Formula  Space group  System  Method  Remark  Result
ordered Mg0.25Cd0.75S0.5Se0.5  P3m1  -  DFT-PBEsol  -  hole mass (harmonic mean over directions) 0.296 m_e; shear modulus (Hill average) 16.19 GPa; Young's modulus (Hill average) 44.22 GPa; elastic constant C11 77.75 GPa; elastic constant C12 46.70 GPa
Ba2 Hf1 O6 Pb1  P4/mmm  -  DFT (LDA)  doubtful  hole mass (harmonic mean over directions) 0.571 m_e
Bi1 Hf1 K1 O6 Sr1  F-43m  +2.25% (001) biaxial strain  DFT-PBEsol  doubtful  hole mass (harmonic mean over directions) 1.367 m_e
As3 B2 Ga1  Imm2  +1% (001) biaxial strain  revPBE  -  hole mass (harmonic mean over directions) 0.199 m_e; energy relative to the unstrained cell 2.098 meV/atom; mean in-plane stress, positive in tension 1.923 GPa
Al2 In2 N5 Y1  Cm  ε_[010] = -2%, uniaxial  RPBE  -  hole mass (harmonic mean over directions) 1.259 m_e
Pb2 Sn1 Te4  Ama2  -  DFT-PBE  doubtful  hole mass (harmonic mean over directions) 0.595 m_e
ordered YTa0.5Nb0.5O4  C2  +1% (001) biaxial strain  DFT-PBE  -  hole mass (harmonic mean over directions) 1.869 m_e
Y3Sc2InN6  Cm  -1.5% biaxial strain in the (010) plane  DFT (LDA)  -  hole mass (harmonic mean over directions) 0.549 m_e
Al1 Ga1 In4 N6  P3m1  ε_[11-20] = +2%, uniaxial  DFT-PBE  -  hole mass (harmonic mean over directions) 0.163 m_e
ordered Sn0.5Si0.5S2  I-4  lattice fixed to that of SnGeS4  DFT-PBEsol  doubtful  hole mass (harmonic mean over directions) 0.839 m_e
Ca1 Hf1 Nb1 O6 Rb1  F-43m  -  DFT-PBEsol  doubtful  hole mass (harmonic mean over directions) 1.360 m_e
β-Ge3N4  P63/m  +1.2% uniaxial strain along [1-100]  DFT-PBEsol  doubtful  hole mass (harmonic mean over directions) 4.956 m_e
ordered W0.25Mo0.75S2  Pmm2  -  r2SCAN+D3(BJ)-ATM+SOC  -  hole mass (harmonic mean over directions) 0.667 m_e
beta-silicon nitride  -  +2% (10-10) biaxial strain  PW91  -  hole mass (harmonic mean over directions) 0.987 m_e
ordered Hf0.5Ti0.5O2  I-4m2  under biaxial strain of +1.5% in the (110) plane, other dimensions fixed  DFT (LDA)  doubtful  hole mass (harmonic mean over directions) 2.595 m_e
WMoO6  P21  +3% uniaxial strain along [100]  DFT-PBEsol  doubtful  hole mass (harmonic mean over directions) 2.897 m_e